Calculated properties

hetaerolite (zinc manganite), start: r²SCAN by DFT (r²SCAN) => band gap of the r2SCAN run from which G0W0 starts 1.22 eV
inverse trirutile Cr2WO6 in No. 136, start: r²SCAN by DFT (r²SCAN) => band gap of the r2SCAN run from which G0W0 starts 1.22 eV
trigonal BaSrFe4O8 in No. 162, start: r²SCAN by DFT (r²SCAN) => band gap of the r2SCAN run from which G0W0 starts 2.79 eV
orthorhombic MgVO3 in No. 63, start: r²SCAN by DFT (r²SCAN) => band gap of the r2SCAN run from which G0W0 starts 1.94 eV
NaMnO2 in Pmmn, start: r²SCAN by DFT (r²SCAN) => band gap of the r2SCAN run from which G0W0 starts 1.72 eV